| Compound | Symmetry | Functional | Result |
|---|---|---|---|
| LaPd<sub>3</sub>O<sub>4</sub> | Pm-3n | r2SCAN meta-GGA | ε″ (interband, 0.5 eV) 20; ε″ (interband, 0.75 eV) 5.2; ε″ (interband, 1 eV) 6.0; ε″ (interband, 1.25 eV) 9.2; ε″ (interband, 1.5 eV) 12; ε″ (interband, 2 eV) 7.0 |
| EuIn | P4/mmm | r2SCAN meta-GGA | ε″ (interband, 0.5 eV) 28; ε″ (interband, 0.75 eV) 37; ε″ (interband, 1 eV) 23; ε″ (interband, 1.25 eV) 16; ε″ (interband, 1.5 eV) 16; ε″ (interband, 2 eV) 23 |
| SrCoRuP2 | I-4m2 | r2SCAN meta-GGA | ε″ (interband, 0.5 eV) 18; ε″ (interband, 0.75 eV) 14; ε″ (interband, 1 eV) 20; ε″ (interband, 1.25 eV) 18; ε″ (interband, 1.5 eV) 22; ε″ (interband, 2 eV) 13 |
| Pt2CuGe | Fmmm | r2SCAN meta-GGA | ε″ (interband, 0.5 eV) 57; ε″ (interband, 0.75 eV) 46; ε″ (interband, 1 eV) 31; ε″ (interband, 1.25 eV) 26; ε″ (interband, 1.5 eV) 20; ε″ (interband, 2 eV) 19 |
| Sc<sub>3</sub>Pt<sub>4</sub>Al | P4/mmm | r2SCAN meta-GGA | ε″ (interband, 3 eV) 4.6; ε″ (interband, 5 eV) 15 |
| WCo<sub>2</sub>Ni | I4/mmm | r2SCAN meta-GGA | ε″ (interband, 0.5 eV) 74; ε″ (interband, 0.75 eV) 51; ε″ (interband, 1 eV) 49; ε″ (interband, 1.25 eV) 33; ε″ (interband, 1.5 eV) 25; ε″ (interband, 2 eV) 30 |
| Mg2Pt2Al3 | C2/m | r2SCAN meta-GGA | ε″ (interband, 3 eV) 12; ε″ (interband, 5 eV) 5.4 |
| Ba<sub>2</sub>RhAu<sub>3</sub>In<sub>4</sub> | P-4m2 | r2SCAN meta-GGA | ε″ (interband, 0.5 eV) 80; ε″ (interband, 0.75 eV) 48; ε″ (interband, 1 eV) 35; ε″ (interband, 1.25 eV) 21; ε″ (interband, 1.5 eV) 22; ε″ (interband, 2 eV) 14 |